Task: estimate the r2SCAN meta-GGA result for Na on B's site in cubic BAs (space group F-43m) (charge -2, Na relaxed off the site, like an interstitial beside a vacancy).
Answer: length of each of the 3 shortest Na–As contacts, counting neighbors of Na and of its unrelaxed position 2.38 Å, Na–As stretching force constant for the 3 nearest As atoms among the neighbors of Na and of its initial site 8.5 eV/Å², length of each of the 3 shortest Na–B contacts, counting neighbors of Na and of its unrelaxed position 2.39 Å, Na–B stretching force constant for the 3 nearest B atoms among the neighbors of Na and of its initial site 3.0 eV/Å², d(Na–As) for the 4th–6th nearest As atoms among those neighbouring Na or its original site 2.73 Å and longitudinal spring constant between sodium and its 4th through 6th nearest arsenic atoms among the neighbors of its relaxed and initial positions 2.3 eV/Å²